Within PBE, LaZnSbSe (P4/nmm) is found to have a calculated band gap of 0.00 eV.
SrZrO3 (Pm-3m) (same cell size and shape as SrTiO3) was studied in r2SCAN0, where its calculated band gap equals 6.42 eV.
AlN was studied in HSE06, where its calculated band gap equals 5.56 eV. Measurements on it find a band gap of 6.3 eV (direct).
Within PBE, ordered Si0.5Ge0.5 (C2/c) is found to have a calculated band gap of 0.53 eV. Experimentally, Si0.5Ge0.5 (alloy, amorphous) has an optical gap of 1.43 eV (film, hydrogenated a-Si,Ge:H, about 50 at.% Ge, magnetron sputtered, Tauc plot).
Within HSE06@PBE, BeS (Fm-3m) is found to have a calculated band gap of 1.86 eV. When BeS (F-43m) is measured, the band gap is 5.5 eV.
Within BLYP, Ta2Nb2VC5 (Imm2) is found to have a calculated band gap of 0.00 eV.
LiCu3Al4O8 (C2) (-1.5% (010) biaxial strain) was studied in PBE0, where its calculated band gap equals 3.63 eV.
Within LDA, ordered Zr0.5Ti0.5Si (Pmc21) (-2.4% (001) biaxial strain) is found to have a calculated band gap of 0.00 eV.